First-principles data

- BaSrSnTiO6 [F-43m]: DFT-PBEsol (remark: doubtful) hole mass (harmonic mean over directions) 1.086 m_e